Computed values

Formula & System & Functional & Remark & Result \\
\hline
Y adatom defect in free-standing monolayer MoSe2 (2H phase) & - & HSE06 & the same atoms are lower as another defect; the spin is unsure; may be a broken-symmetry spin state; such sites, shapes and spins missed their lab check & net spin moment (charge -1) 2 μB \\
V_N near the interfaces of Si3N4 on polar-terminated GaN & 1.4 Å into the GaN from interface 1, the Ga face, (0001), of GaN against Si3N4, at a site bonded to 4 Ga & HSE06 & one site in one model & net spin moment (charge state +3) 0.00 μB; shortest distance across the vacancy, Ga-Ga (charge state +3) 3.74 Å \\
interstitial C near the interface of SiO2 on 4H-SiC(11-20) & 0.9 Å into the amorphous SiO2 from interface 1, bonded to 1 C + 2 Si at charge +2, bonded to 1 C + 2 Si at charge -2 & HSE06 & one site in one model & net spin moment (charge state 0) 0.00 μB; length of the C atom's shortest bond, to O (charge state 0) 1.207 Å; intrinsic atomic orbital (IAO) charge of the C atom (charge state 0) -0.14 e \\
Mo-for-Se substitution in a suspended 2H Janus MoSSe monolayer & - & HSE06 & such sites, shapes and spins missed their lab check & net spin moment (charge +1) 1 μB; net spin moment (charge 0) 2 μB; net spin moment (charge -1) 3 μB \\
V_N near the interfaces of Si3N4 on polar-terminated Al0.25Ga0.75N & 2.3 Å into the amorphous Si3N4 from interface 2, the N face, (000-1), of Al0.25Ga0.75N against Si3N4, at a site bonded to 3 Si & HSE06 & one site in one model; the defect moves or rebonds away from this site & net spin moment (charge state -1) 0.00 μB; shortest distance across the vacancy, Si-Si (charge state -1) 2.72 Å \\
extra Zn atom in amorphous SiOₓ with x = 1.75 & charge +1, mean over cells' lowest sites & r2SCAN & the glass is a bond-switching model & net spin moment 1 μB \\
substitutional Ir on the Mo site in freestanding 2H-MoS2 monolayer & - & HSE06 & such sites, shapes and spins missed their lab check & net spin moment (charge +2) 1 μB; distance from the Ir atom to its nearest neighbour, S (charge +2) 2.34 Å; Bader charge of the Ir atom (charge +2) 0.33 e; net spin moment (charge +1) 0.0 μB; distance from the Ir atom to its nearest neighbour, S (charge +1) 2.32 Å; Bader charge of the Ir atom (charge +1) 0.34 e \\
Si4O5N2 on Si(001) & Si dangling bond (backed by three Si, a model of the Pb1 centre) with added F near the interface, 1.1 Å into the Si from interface 2 & HSE06 & one site in one model & net spin moment (charge state 0) 0.00 μB; length of the F atom's shortest bond, to Si (charge state 0) 1.605 Å; intrinsic atomic orbital (IAO) charge of the F atom (charge state 0) -0.53 e \\
Ge substitutional at the Ga site of freestanding single-layer GaS & - & HSE06 & such sites, shapes and spins missed their lab check & net spin moment (charge +1) 0.0 μB; distance from the Ge atom to its nearest neighbour, S (charge +1) 2.28 Å; Bader charge of the Ge atom (charge +1) 0.91 e; net spin moment (charge 0) 1 μB; distance from the Ge atom to its nearest neighbour, S (charge 0) 2.33 Å; Bader charge of the Ge atom (charge 0) 0.73 e \\
O dangling bond (backed by one Si) near the interface of SiO2 on Si(111) & 4.2 Å into the amorphous SiO2 from interface 1 & HSE06 & one site in one model; the defect moves or rebonds away from this site & net spin moment (charge state +1) 0.00 μB; length of the O atom's shortest bond, to Si (charge state +1) 1.633 Å; intrinsic atomic orbital (IAO) charge of the O atom (charge state +1) -0.92 e \\
Si dangling bond (backed by two N and one O) with added F near the interface of Si2N2O on Si(001) & 3.4 Å into the amorphous Si2N2O from interface 2 & HSE06 & one site in one model & net spin moment (charge state 0) 0.00 μB; length of the F atom's shortest bond, to Si (charge state 0) 1.574 Å; intrinsic atomic orbital (IAO) charge of the F atom (charge state 0) -0.53 e \\
V_O + N near the interface of a-Al2O3 on a-InGa3Zn2O8 & 5.2 Å into the amorphous Al2O3 from interface 1 & HSE06 & one site in one model & net spin moment (charge state +3) 2 μB; length of the N atom's shortest bond, to O (charge state +3) 1.237 Å; intrinsic atomic orbital (IAO) charge of the N atom (charge state +3) -0.10 e; largest Hirshfeld spin of one atom, on N (charge state +3) 1.15 μB \\
As dangling bond (backed by one Al, one Ga and one In) with O in place of the As near the interface of Al2O3 on As-terminated In0.5Ga0.5As(001) & 1.1 Å into the In0.5Ga0.5As from interface 1, the upper As-terminated (001) face of In0.5Ga0.5As against Al2O3 & HSE06 & one site in one model & net spin moment (charge state 0) 0.00 μB; length of the O atom's shortest bond, to Al (charge state 0) 1.718 Å; intrinsic atomic orbital (IAO) charge of the O atom (charge state 0) -0.87 e \\
free-standing monolayer h-BN hosting C at one B site beside one missing N atom & - & HSE06 & such sites, shapes and spins missed their lab check & net spin moment (charge 0) 0.0 μB; distance from the C atom to its nearest neighbour, N (charge 0) 1.38 Å; Bader charge of the C atom (charge 0) 0.85 e; net spin moment (charge -1) 1 μB; distance from the C atom to its nearest neighbour, N (charge -1) 1.36 Å; Bader charge of the C atom (charge -1) 0.26 e \\
free-standing graphene with a six-atom hole (one ring) & in a periodic sheet of 66 atoms & r²SCAN+rVV10 & - & net spin moment 0.00 μB; size of the largest atomic moment that opposes the main one (in its PAW sphere) 0.58 μB; size of the largest atomic moment (in its PAW sphere) 0.58 μB; radius of the widest straight channel through the sheet (to the nuclei) 2.92 Å; out-of-plane buckling 0.00 Å; largest displacement of an atom as the defect relaxes 0.09 Å \\
interstitial H near the interface of Al2O3 on 4H-SiC(0001) & 3.7 Å into the amorphous Al2O3 from interface 1, the Si face, (0001), of 4H-SiC against Al2O3, bonded to 1 O at charge +1, bonded to 2 Al at charge -1 & HSE06 & one site in one model & net spin moment (charge state 0) 1 μB; intrinsic atomic orbital (IAO) charge of the H atom (charge state 0) 0.09 e; largest Hirshfeld spin of one atom, on H (charge state 0) 0.61 μB \\
intralayer Cr interstitial in free-standing monolayer 2H-WSe2 & - & HSE06 & the same atoms are lower as another defect; such sites, shapes and spins missed their lab check & net spin moment (charge +2) 0.0 μB; distance from the Cr atom to its nearest neighbour, W (charge +2) 2.32 Å; Bader charge of the Cr atom (charge +2) 0.70 e; net spin moment (charge +1) 1 μB; distance from the Cr atom to its nearest neighbour, W (charge +1) 2.32 Å; Bader charge of the Cr atom (charge +1) 0.72 e \\
adjacent V_W + H_ads pair (substitutional vanadium plus adatom) in freestanding 1L-WS2 (2H) & - & HSE06 & the same atoms are lower as another defect; such sites, shapes and spins missed their lab check & net spin moment (charge -1) 1 μB; distance from the V atom to its nearest neighbour, S (charge -1) 2.32 Å; Bader charge of the V atom (charge -1) 1.42 e; distance from the H atom to its nearest neighbour, S (charge -1) 1.37 Å; height of the H atom above the sheet's outer atomic plane (charge -1) 1.05 Å; Bader charge of the H atom (charge -1) 0.01 e \\
Ti replacing In, plus added H, near the interface of an amorphous Al2O3 layer on amorphous In3GaZn2O8 & 2.3 Å into the amorphous In3GaZn2O8 from interface 1 & HSE06 & one site in one model & net spin moment (charge state +2) 0.00 μB \\
V_O + N near the interface of a-HfO2 on a-InGa3Zn2O8 & 6.3 Å into the amorphous InGa3Zn2O8 from interface 1 & HSE06 & one site in one model & net spin moment (charge state 0) 1 μB; length of the N atom's shortest bond, to Ga (charge state 0) 1.905 Å; intrinsic atomic orbital (IAO) charge of the N atom (charge state 0) -0.62 e; largest Hirshfeld spin of one atom, on N (charge state 0) 0.78 μB \\
Si dangling bond (backed by two N and one O) with added Cl near the interface of SiO2 on Si3N4 & 0.7 Å into the amorphous Si3N4 from interface 2 & HSE06 & one site in one model & net spin moment (charge state 0) 0.00 μB; length of the Cl atom's shortest bond, to Si (charge state 0) 2.023 Å; intrinsic atomic orbital (IAO) charge of the Cl atom (charge state 0) -0.26 e \\
free-standing h-BN monolayer with one B vacancy and one C atom on its surface & at the transition state for passing through & rev-vdW-DF2 on r²SCAN+rVV10 geometries & - & net spin moment 1 μB \\
an O vacancy with added H near the interface of amorphous HfO2 on amorphous In2O3 & 0.0 Å into the amorphous HfO2 from interface 1 & HSE06 & one site in one model & net spin moment (charge state +1) 0.00 μB; length of the H atom's shortest bond, to In (charge state +1) 2.085 Å; intrinsic atomic orbital (IAO) charge of the H atom (charge state +1) -0.30 e \\
an O vacancy with added H near the interface of amorphous Al2O3 on bixbyite In2O3(001) & 7.3 Å into the bixbyite In2O3 from interface 1 & HSE06 & one site in one model; the passivant doesn't stay bonded at the defect & net spin moment (charge state +2) 1 μB; length of the H atom's shortest bond, to O (charge state +2) 0.987 Å; intrinsic atomic orbital (IAO) charge of the H atom (charge state +2) 0.37 e; largest Hirshfeld spin of one atom, on In (charge state +2) 0.28 μB \\
near-interface Ge dangling bond with three Ge back-bonds at HfO2/Ge(001) & 0.4 Å into the Ge from interface 1, the upper (001) face of Ge against HfO2 & HSE06 & one site in one model & net spin moment (charge state 0) 1 μB; length of the Ge atom's shortest bond, to Ge (charge state 0) 2.457 Å; intrinsic atomic orbital (IAO) charge of the Ge atom (charge state 0) 0.10 e; largest Hirshfeld spin of one atom, on Ge (charge state 0) 0.46 μB \\
missing oxygen atom near the interface of o-Hf0.5Zr0.5O2(100) on a-SiO2 & 5.7 Å into the orthorhombic Hf0.5Zr0.5O2 from interface 2, at a site bonded to 2 Hf + 1 Zr & HSE06 & one site in one model & net spin moment (charge state -1) 1 μB; shortest distance across the vacancy, Hf-Zr (charge state -1) 3.30 Å; largest Hirshfeld spin of one atom, on Zr (charge state -1) 0.30 μB \\
a Si vacancy near the interface of HfO2 on Si(001) & 1.7 Å into the Si from interface 1, the upper (001) face of Si against HfO2, at a site bonded to 4 Si & HSE06 & one site in one model & net spin moment (charge state +2) 0.00 μB; shortest distance across the vacancy, Si-Si (charge state +2) 2.72 Å \\
V_O with 2 N substituted for 2 adjacent O near the amorphous SiO2/amorphous InGaZnO4 interface (model 2) & 3.2 Å into the amorphous InGaZnO4 from interface 1 & HSE06 & one site in one model & net spin moment (charge state 0) 0.00 μB \\
V_O near the interfaces of SiO2 on polar-terminated GaN & 2.5 Å into the amorphous SiO2 from interface 1, the Ga face, (0001), of GaN against SiO2, at a site bonded to 2 Si & HSE06 & one site in one model & net spin moment (charge state +1) 1 μB; shortest distance across the vacancy, Si-Si (charge state +1) 2.82 Å; largest Hirshfeld spin of one atom, on Si (charge state +1) 0.33 μB \\
V_O + N near the interface of a-Al2O3 on a-InGaZnO4 & 5.1 Å into the amorphous Al2O3 from interface 2 & HSE06 & one site in one model & net spin moment (charge state +4) 1 μB; length of the N atom's shortest bond, to O (charge state +4) 1.287 Å; intrinsic atomic orbital (IAO) charge of the N atom (charge state +4) 0.14 e; largest Hirshfeld spin of one atom, on N (charge state +4) 0.55 μB \\
Si vacancy with added H near the interface of HfO2/SiO2 on Si0.75Ge0.25(001) strained to Si & 3.1 Å into the Si0.75Ge0.25 from interface 1, the upper (001) face of Si0.75Ge0.25 against SiO2 & HSE06 & one site in one model & net spin moment (charge state -4) 1 μB; length of the H atom's shortest bond, to Si (charge state -4) 1.489 Å; intrinsic atomic orbital (IAO) charge of the H atom (charge state -4) -0.06 e; largest Hirshfeld spin of one atom, on Si (charge state -4) 0.23 μB \\
missing O atom near the interface of amorphous HfO2 with amorphous In3GaZn2O8 & 0.5 Å into the amorphous In3GaZn2O8 from interface 1, at a site bonded to 1 Ga + 1 Hf + 1 Zn & HSE06 & one site in one model & net spin moment (charge state +1) 1 μB; shortest distance across the vacancy, Ga-Zn (charge state +1) 2.92 Å; largest Hirshfeld spin of one atom, on Ga (charge state +1) 0.31 μB \\